Simulation summary

At the optB86b-vdW level, rock-salt tin antimonide (Fm-3m, no. 225) (uniaxial ε_[111] = +2%, ε_⊥ = 0) (remark: doubtful: the k-mesh, or the interpolation on it, may be too coarse) shows a D(E) averaged from about 0.2 eV below to about 0.2 eV above E_F of 0.496 states/eV per atom and a mean Fermi velocity ⟨v_F⟩ of 12.80 10⁵ m/s.